With transition-state theory on r2SCAN+rVV10, we obtain for an adsorbed Pt monomer on Cu(100) stretched biaxially by 1.5% (remark: not checked against measurements) a surface-diffusion hop rate per path, lowest-barrier direction, 25 °C of 2.2e-06 s⁻¹, a surface-diffusion hop rate per path, lowest-barrier direction, 100 °C of 0.0095 s⁻¹, a surface-diffusion hop rate per path, lowest-barrier direction, 250 °C of 130 s⁻¹ and a surface-diffusion hop rate per path, lowest-barrier direction, 400 °C of 26000 s⁻¹.